Calculated properties

According to PET-OMAD-S (machine-learned potential), In8AlGaAs10 (space group Cm) (-2% uniaxial strain along [010]) has an energy relative to the unstrained cell of 2.431 meV/atom and a uniaxial stress, positive in tension of -1.465 GPa.
At the vdW-DF3-opt2 level, graphite (C) (space group P63/mmc) (+4.5% shear strain between [11-20] and [0001]) shows an energy relative to the unstrained cell of 0.315 meV/atom and a shear stress of 0.256 GPa.
At the r2SCAN level, Na2SiMoN4 (space group I-4) (+3% biaxial strain in the (001) plane) shows an energy relative to the unstrained cell of 8.455 meV/atom and a mean in-plane stress, positive in tension of 3.281 GPa.
At the PBEsol level, Y3Ni2Ag3 (space group P-62m) (biaxially strained by -1% in the (0001) plane) shows an energy relative to the unstrained cell of 1.626 meV/atom and a mean in-plane stress, positive in tension of -1.299 GPa.
At the r2SCAN level, AgZnNbO4 (space group I-4) (biaxially strained by +1.5% in the (001) plane) shows an energy relative to the unstrained cell of 0.533 meV/atom and a mean in-plane stress, positive in tension of 0.439 GPa.
At the PET-OMat-S (machine-learned potential) level, Ti4N3SO (space group Cm) (under biaxial strain of +1.6% in the (001) plane, other dimensions fixed) shows an energy relative to the unstrained cell of 6.948 meV/atom and a mean in-plane stress, positive in tension of 5.508 GPa.
According to PBEsol, Ca2NiAu3Ga4 (space group P-4m2) (+2.4% biaxial strain in the (100) plane) (remark: doubtful) has an energy relative to the unstrained cell of 8.167 meV/atom.
According to PBEsol, CsNaBi2Ti4O12 (space group Amm2) (biaxially strained by -1.5% in the (001) plane) has an energy relative to the unstrained cell of 3.350 meV/atom and a mean in-plane stress, positive in tension of -2.573 GPa.
At the PET-OMat-S (machine-learned potential) level, Cs2Li2RhO4 (space group Immm) (under biaxial strain of +3% in the (001) plane, other dimensions fixed) shows an energy relative to the unstrained cell of 11.39 meV/atom and a mean in-plane stress, positive in tension of 3.408 GPa.
At the rVV10 level, C8H10 (space group Pbca) (biaxially strained by -3% in the (100) plane) shows an energy relative to the unstrained cell of 0.658 meV/atom and a mean in-plane stress, positive in tension of -0.415 GPa.
At the PBEsol level, Hg6S4SeTe (space group P3m1) (-3% strain along the [11-20] axis, no transverse cell relaxation) shows an energy relative to the unstrained cell of 5.776 meV/atom and a uniaxial stress, positive in tension of -2.256 GPa.
At the Tersoff (force field) level, β-BeO (-3% strain along the [100] axis, no transverse cell relaxation) shows an energy relative to the unstrained cell of 10.27 meV/atom and a uniaxial stress, positive in tension of -13.97 GPa.
According to r2SCAN, MnAl (space group Pm-3m) (uniaxially strained by +0.75% along [111]) (remark: doubtful) has an energy relative to the unstrained cell of 0.009 meV/atom and a uniaxial stress, positive in tension of 1.835 GPa.
At the PBEsol level, Ta2O5 (space group Pmmn) (+1% strain along the [100] axis, no transverse cell relaxation) shows an energy relative to the unstrained cell of 1.398 meV/atom and a uniaxial stress, positive in tension of 3.660 GPa.
According to PBEsol, Na2ThSb2 (space group P-3m1) (shear strain of +2.25% between the [1-100] and [11-20] directions) has an energy relative to the unstrained cell of 1.111 meV/atom and a shear stress of 0.512 GPa.
At the r2SCAN level, InGaZnO4 (space group R3m) (+3% shear strain between [11-20] and [1-100]) shows an energy relative to the unstrained cell of 1.924 meV/atom and a shear stress of 1.758 GPa.
According to r2SCAN, InBi (space group P4/nmm) (biaxially strained by +2.4% in the (110) plane) (remark: doubtful) has an energy relative to the unstrained cell of 4.576 meV/atom.
According to SOGGA, Sr2SiGeH12 (space group R-3m) (+2.4% biaxial strain in the (0001) plane, other dimensions held) has an energy relative to the unstrained cell of 2.945 meV/atom and a mean in-plane stress, positive in tension of 2.175 GPa.
At the rev-vdW-DF2 level, Sb2SSeTe (space group C2/m) (biaxially strained by -3% in the (100) plane) shows an energy relative to the unstrained cell of 14.46 meV/atom and a mean in-plane stress, positive in tension of -2.801 GPa.
According to MACE-MPA-0 (machine-learned potential), RbKMoCl4Br2 (space group C2) (uniaxially strained by -1.2% along [001]) has an energy relative to the unstrained cell of 0.205 meV/atom and a uniaxial stress, positive in tension of -0.167 GPa.
At the SOGGA level, stannite Cu2CdGeSe4 (space group I-42m) (uniaxially strained by +1.2% along [110]) shows an energy relative to the unstrained cell of 0.654 meV/atom and a uniaxial stress, positive in tension of 0.818 GPa.
At the MACE-MPA-0 (machine-learned potential) level, L12 Fe3Ga (space group Pm-3m) (uniaxially strained by +1.5% along [111]) shows an energy relative to the unstrained cell of 1.957 meV/atom and a uniaxial stress, positive in tension of 3.395 GPa.
According to PBEsol, wurtzstannite Cu2HgGeS4 (under biaxial strain of +2.25% in the (010) plane, other dimensions fixed) (remark: doubtful: two programs disagree under PBEsol) has an energy relative to the unstrained cell of 10.29 meV/atom.
At the CHGNet 0.3.0+D3(BJ) (machine-learned potential) level, W2Mo2S2Te5Se (space group Cm) (biaxially strained by +3% in the (001) plane) shows an energy relative to the unstrained cell of 12.84 meV/atom and a mean in-plane stress, positive in tension of 2.577 GPa.